Calculated properties

Calculations on GdMnSi (P4/nmm) (-1% biaxial strain in the (100) plane) with r²SCAN+SOC yield a density of electronic states g(E) within roughly 0.2 eV on either side of the Fermi level of 0.602 states/eV per atom, a maximum atom-resolved spin moment of 6.905 μB and a largest absolute orbital contribution to an atom's magnetic moment of 0.017 μB.